Q: What does r²SCANh give for CaHf2TaO6 [Immm]?
A: The calculated least direct gap is 2.05 eV, the density is 8.82 g/cm³ and the energy above competing phases is -19 meV/atom.

Task: estimate the r²SCAN result for Li2Ti2VN5 [P-1].
Answer: calculated least direct gap 1.16 eV